First-principles data

When Hf5Pd3 (P4/mmm) is calculated with HSE06 hybrid DFT, the calculated band gap is 0.00 eV.

We ran HSE06 hybrid DFT on neutral v_Al (site 3 of 6) in Al6 As6 Ga1 P1 (#160) (42-atom cell) and found that its calculated widest gap near the Fermi level is 0.983 eV and its calculated gap between filled and empty levels is 0.000 eV.

When Au2 Pd1 Sn1 (#119) is calculated with HSE06 hybrid DFT (remark: doubtful: it includes the strain energy of another functional's geometry), the formation energy is -0.26 eV per atom.

When Sc_Cu in CuC2N3 (copper(I) dicyanamide) (#63) (25% Sc) is calculated with TM, the calculated widest gap near the Fermi level is 0.927 eV and the calculated gap between filled and empty levels is 0.000 eV.

We ran HSE06 hybrid DFT on the (010) surface of CoAsS (Pca21) (5.5 Å film) and found that its ionization potential is 5.64 eV.

We ran HSE06+D3(BJ) on Be_Ge in GeS2 (germanium disulphide) (#137) (1 in 8) and found that its calculated widest gap near the Fermi level is 2.162 eV and its calculated gap between filled and empty levels is 0.000 eV. As measured, undoped GeS2 (phase not stated) has a band gap of 3.4 eV.

When Ir2 Te2 Y7 (#44) is calculated with DFT-LDA (remark: doubtful: it includes the strain energy of another functional's geometry), the formation energy is -0.91 eV per atom.

When a rhombohedral holmium oxide fluoride(0001) slab (6.3 Å film) is calculated with HSE06 hybrid DFT, the calculated band gap is 5.81 eV.

When an Al1 Cu2 Ta1(110) slab (#123) (10.1 Å film) is calculated with r2SCAN meta-GGA, the mean distance to the nearest neighbour is 2.542 Å, the distance between the film's outermost nuclei is 8.424 Å and the shortest distance between two atoms is 2.467 Å.

When MgC2O4 (P21/c) is calculated with HSE06 hybrid DFT, the calculated widest gap near the Fermi level is 5.416 eV and the calculated gap between filled and empty levels is 5.416 eV.

We ran PET-OMat-S (machine-learned potential) on Ca4 In3 Mg1 (#166) and found that its bulk modulus is 32 GPa.

We ran r2SCAN0 on a neutral Gd vacancy (site 1 of 2) in Gd2V2O7 (P-1) (44-atom cell) (remark: not the ground state; doubtful) and found that its calculated widest gap near the Fermi level is 2.140 eV.

We ran HSE06 hybrid DFT on Ag substituting for Pd in L12 TiPd3 (Pm-3m) (1 in 24) (remark: doubtful: it includes the strain energy of another functional's geometry) and found that its substitution energy is 1.73 eV.

We ran HSE06 hybrid DFT on AuNi3Sn3 (Cm) and found that its density of states within about 0.2 eV of the Fermi level is 0.325 states/eV per atom.

When Ti_Hf in Hf1 Pd3 (#221) (1 in 8) is calculated with DFT-LDA (remark: doubtful), the spin polarisation near the Fermi level is 23.09 %, the net spin moment of the cell is 0.899 μB and the largest spin moment on one atom is 0.579 μB.

When Cl substituting for Se in Cu2HgSnS3Se (Cm) (1 in 4) is calculated with DFT (PBEsol), the calculated gap between filled and empty levels is 0.000 eV.

We ran r2SCAN meta-GGA on Hf2 In1 N1 (#160) and found that its volume is 16.8 Å³ per atom.

When neutral v_Ge in Ge1 N2 Ti3 (#194) (48-atom cell) is calculated with r2SCAN meta-GGA, the mean outward shift of the defect site's first shell of neighbours is -0.009 Å and the largest shift of a host atom is 0.062 Å.

When a Mg1 Pd4 Pt1(100) slab (#65) (7.8 Å film) is calculated with r2SCAN+SOC (remark: doubtful: it includes the strain energy of another functional's geometry), the surface energy is 1.72 J/m².

When a Te1 Zr3(110) slab (#123) (5.2 Å film) is calculated with HISS (remark: doubtful: it includes the strain energy of another functional's geometry), the surface energy is 1.38 J/m².

When the (10-10) surface of Y3NiCu2Al3 (P-62m) (12.0 Å film) is calculated with HSE06 hybrid DFT, the density of states within about 0.2 eV of the Fermi level is 0.674 states/eV per atom.

When neutral Zr_Ga in Cu1 Ga1 Zr1 (#216) (48-atom cell, from the pure elements) is calculated with DFT (PBEsol), the formation energy is 3.90 eV.

We ran DFT (PBEsol) on Ga substituting for Fe in L10 FePt (P4/mmm) (1 in 16) (remark: doubtful) and found that its net spin moment of the cell is 48.63 μB.

We ran BEEF-vdW on In_Mn in Heusler MnCo2Ge (1 in 8) (remark: doubtful: it includes the strain energy of another functional's geometry) and found that its substitution energy is 2.02 eV.

We ran r2SCAN+rVV10 on a Mo1 O6 Ra2 Y1(110) slab (#225) (8.9 Å film) (remark: doubtful: it includes the strain energy of another functional's geometry) and found that its surface energy is 1.49 J/m².

When a neutral Sn interstitial in HfSn3S7Se (R3m) (24-atom cell, from the pure elements) is calculated with HSE06 hybrid DFT (remark: doubtful: it includes the strain energy of another functional's geometry), the formation energy is 0.30 eV.

When Sn substituting for Si in CuSiO3 (Pmma) (25% Sn) is calculated with DFT-LDA (remark: not the ground state; doubtful: the moment doesn't fit the electron count, so bands are partly filled on this k-mesh), the net spin moment of the cell is 3.722 μB and the largest spin moment on one atom is 0.565 μB.

When neutral v_Zr (12-fold site) in In3 Mo1 Zr4 (#123) (32-atom cell) is calculated with r2SCAN meta-GGA, the mean outward shift of the defect site's first shell of neighbours is -0.099 Å and the largest shift of a host atom is 0.154 Å.

We ran HSE06 hybrid DFT on an Al5 Ba1 Pd2(010) slab (#71) (7.3 Å film) and found that its density of states within about 0.2 eV of the Fermi level is 0.518 states/eV per atom.

When Mo2WPt6Cu3 (Cmmm) is calculated with DFT (PBEsol), the formation energy is -0.30 eV per atom.

We ran MGGAC on the (11-20) surface of Ag2Al7 (P-31m) (10.2 Å film) and found that its work function is 4.27 eV.

We ran AM05 on the (100) surface of SrRhZn (P4/nmm) (6.7 Å film) (remark: doubtful: it includes the strain energy of another functional's geometry) and found that its surface energy is 1.08 J/m².